HSE06 hybrid DFT predicts that trigonal magnesium carbonate in P321, #150 (-2% strain applied along the [0001] axis) has a calculated direct band gap of 7.152 eV. TASK gives BaSrCdAs2 in Cmc21 a calculated electronic band gap of 1.63 eV. r2SCAN meta-GGA gives tetragonal ordered MgSe0.25Te0.75 in P-4m2, #115 a calculated electronic band gap of 2.80 eV. HSE06 hybrid DFT gives orthorhombic ordered Ga0.25Al0.75P0.5As0.5 in Pmm2, #25 (under 6 GPa) a cell volume per atom of 20.3 Å³/atom. r2SCAN meta-GGA gives tetragonal Fe2Co3Ni in P4mm, #99 (remark: without LO-TO splitting) a top zone-centre optical mode of 302 cm-1. HSE06 hybrid DFT gives tetragonal Y3PtNi2 in P4/mmm, #123 (remark: without LO-TO splitting) a top zone-centre optical mode of 179 cm-1. MACE-MPA-0 (machine-learned potential) gives rhombohedral La2LuAlS6 in R3, #146 a B_0 of 61 GPa. DFT (PBEsol) gives rhombohedral MgAl2HfO6 in R3, #146 (at the lattice parameters of MgGa2HfO6) a lowest zone-centre optic mode frequency (negative when imaginary) of 174.2 cm-1.